First-principles data

Co2Sn3Pb in Fmm2, no. 42, under 4 GPa pressure
functional: DFT-r2SCAN
lowest optical phonon frequency at Γ (imaginary shown as negative): 95.94 cm^-1

Sc2SeP in R3m, no. 160
functional: DFT-HSE06
mean atomic volume: 19.6 A^3/atom